When BaBSe3 (space group C2/m, No. 12) is calculated with r²SCAN+rVV10, the absorption of a small sphere in water (400 to 700 nm) is 17 μm²/μm³ and the absorption of a small sphere in water (700 to 1350 nm) is 1.9 μm²/μm³.
We ran DFT-r2SCAN on VNiRuGe (space group I-4m2) and found that its site moments (V) is 0.67 μB, its site moments (Ni) is 0.29 μB and its site moments (Ru) is -0.04 μB.
We ran DFT-r2SCAN on Mo2Ca2Sr3BaO12 (space group R3m, No. 160) and found that its mean electron mass is 1.00 m_e.
We ran DFT-HSE06 on CrRb2Se3 (space group Cmcm, No. 63) and found that its calculated gap of one spin is 2.64 eV.
We ran DFT-r2SCAN on FeMnCr2 (space group Pmmm, No. 47) and found that its volume is 12.4 Å³/atom.
We ran r²SCAN+U shifted to the HSE06 gap on MnFrHP3O10 (space group C2, No. 5) and found that its refractive index at long wavelengths is 1.62, its electronic permittivity is 2.62, its refractive index at 589 nm is 1.64, its birefringence at long wavelengths is 0.094, its birefringence at 589 nm is 0.118 and its Abbe number is 26.
When KCo(SO4)2 (space group C2/m) is calculated with r²SCAN+U shifted to the HSE06 gap, the refractive index at 589 nm (at 23° from c) is 1.89, the refractive index at 589 nm (at 19° from a) is 1.99 and the refractive index at 589 nm (at 12° from b) is 2.04.
We ran DFT-r2SCAN on Np3AgK4O12 (space group Im-3m, No. 229) and found that its distance to the next valence band of its spin is 0.00 eV.
We ran DFT-r2SCAN on NpCuSe2 (space group P21/c, No. 14) and found that its sizes of spin moments (with spin-orbit coupling, Np) is 3.61 μB and its net spin moment (with spin-orbit coupling) is 3.88 μB per formula unit.
When Au2Pd3Ca (space group P6/mmm, No. 191) is calculated with DFT-HSE06, the calculated band gap is 0.00 eV.
We ran r²SCAN+U on U2CeO6 (space group Immm, No. 71) and found that its interband ε2 (0.5 eV) is 7.7, its interband ε2 (0.75 eV) is 1.3, its interband ε2 (1 eV) is 0.93, its interband ε2 (1.25 eV) is 2.0, its interband ε2 (1.5 eV) is 1.5 and its interband ε2 (2 eV) is 0.88.
When TiAl2MnO6 (space group R3, No. 146) is calculated with DFT-HSE06, the calculated least direct gap is 3.49 eV.
When wendwilsonite (Ca2Mg(AsO4)2·2H2O) is calculated with r²SCAN shifted to the HSE06 gap, the onset of direct absorption at 1 per μm is 6.49 eV, the calculated onset above band gap is 0.32 eV, the onset of direct absorption at 10 per μm is 7.09 eV, the direct absorption at 589 nm is 0.00 per μm and the efficiency of an ideal solar cell 0.5 μm thick by direct absorption is 0.0 %.
When EuHfB2O6 (space group R-3, No. 148) is calculated with r²SCAN shifted to the HSE06 gap, the refractive index at 589 nm (across c) is 1.84 and the refractive index at 589 nm (along c) is 1.80.
When Ni2Ca3Si4O14 (space group C2/c, No. 15) is calculated with r²SCAN+U, the mean Bader charge (Ca) is 1.66 e, the mean Bader charge (Ni) is 1.51 e, the mean Bader charge (Si) is 3.31 e and the mean Bader charge (O) is -1.52 e.
We ran r²SCAN+rVV10 on the 121Sb Mössbauer spectrum of BaSbF (space group P21/m, No. 11) and found that its isomer shift against InSb (Sb) is -1.11 mm/s, its quadrupole coupling (Sb) is 22.29 mm/s, its field gradient Vzz (Sb) is -50.8 ×10²¹ V/m² and its field gradient's asymmetry (Sb) is 0.18.